According to r2SCAN+D3(BJ), TiPtSTe3 (No. 6) has an E_form of -0.72 eV per atom.
According to HSE06+D3, As4SeS3Br4 (No. 8) has a maximum zone-centre phonon frequency ω_max of the modelled cell of 394.3 1/cm.
According to DFT (PBEsol), Cs2VI3F (Immm) (+3% uniaxial strain along [010], other dimensions held) has a magnetic moment of 0.43 Bohr magnetons per atom.
At the DFT (PBEsol) level, Pd7Pb (I4/mmm) (remark: without LO-TO splitting) shows a highest-frequency Γ mode without LO–TO splitting of 211 1/cm.
At the hybrid DFT (HSE06) level, CaTi2Se5 (No. 5) (remark: doubtful) shows a theoretical lowest direct bandgap of 1.064 eV.
At the DFT (r2SCAN) level, HfZrZn (No. 194) shows an average DOS within approximately ±0.2 eV of the Fermi level of 1.210 states/eV per atom, an intraband plasma frequency ωp (isotropic average) of 3.793 eV, an intraband plasma frequency ωp (E ∥ ab) of 3.483 eV, an intraband plasma frequency ωp (E ∥ c) of 4.347 eV, a product of resistivity and electron mean free path, averaged over directions of 11.15 10⁻¹⁶ Ω m² and a product of resistivity and electron mean free path in the ab plane of 12.95 10⁻¹⁶ Ω m².
At the PBEsol+D3(BJ) level, LaAgMg5 (No. 123) shows an average DOS within approximately ±0.4 eV of the Fermi level of 0.726 states/eV per atom.
At the r2SCAN-L level, ZrGe2 (P6222) shows an average DOS within approximately ±0.2 eV of the Fermi level of 0.426 states/eV per atom.